(10-10)-oriented GaN whose outermost Ga atoms each carry one OH and whose outermost N atoms each carry one H, surface Ga atom (bonded to 3 N, and to Cl of the adsorbate; 1.7 Å below the adsorbate-free surface's top heavy atom) beside reacted SiMe3Cl (split into C3H10OSi (with OH from the slab, with no bond to the surface) and Cl (on Ga)), θ = 1.01 nm⁻² by PBEsol ΔSCF on r2SCAN+rVV10 geometries (remark: its lab check passed, but had no case like this; its calibration, in a metal, may not carry over; other products may be lower) => Ga 2p3/2 core ionization energy (relative to the vacuum level of the surface with no adsorbate, calibrated using one experimental peak) 1122.37 eV
bare β-Ga2O3(010), surface Ga atom (bonded to 3 O, and to O of the adsorbate; 0.4 Å below the adsorbate-free surface's top heavy atom) beside intact adsorbed acetic acid, coverage 0.73 per nm² by PBEsol ΔSCF on r2SCAN+rVV10 geometries (remark: its lab check passed, but had no case like this; the surface is metastable, as it has a lower form; its calibration, in a metal, may not carry over; at best metastable, as a reacted form is lower; a bond of the surface opens) => Ga 2p3/2 core ionization energy (relative to the vacuum level of the surface with no adsorbate, calibrated using one experimental peak) 1123.15 eV